First-principles data

With HISS, we obtain for substitutional Si on the In site near the amorphous Al2O3/bixbyite In2O3(001) interface (site in bixbyite In2O3, depth 3.7 Å, origin at interface 1) (remark: one site in one model; shallow levels aren't counted) a stable charge state across the band gap of bixbyite In2O3 of 1 e.